DFT results

Formula, Space group, Case, Theory, Mean atomic volume [Å^3/atom]
orthorhombic intermetallic SrPdGa3, Cmcm, +2% uniaxial strain along [100], r²SCAN, 20.3